First-principles data

r2SCAN predicts that BiZrGe2O8 in I-4m2 has a quadrupole coupling size (Zr) of 11.5 MHz and a highest NQR line (Zr) of 3.44 MHz.